First-principles data

Q: What does r2SCAN + transition-state theory give for a-In-Si-Zn-O (In:Si:Zn = 3:1:2) containing an H_i defect (remark: a learned potential made the glass; the activation energy is too high, to judge by measurements on In-Ga-Zn oxides)?
A: The sample-to-sample σ of the diffusion activation energy Ea(D), charge +1, temperature range 100–400 °C is 0.11 eV.